Crystal	Symmetry	System	Method	Kinetic energy distribution (KED) fraction for the H atom in the defect	Vibration angle of the defect's H atom with respect to the c-axis [°]
HfSiO4	I41/amd	interstitial H, charge -1, C2h symmetry, local vibrational mode: the 2nd highest of 2, a bend or wag of H across its bonds to Si and Si	DFT (r2SCAN)	0.95	30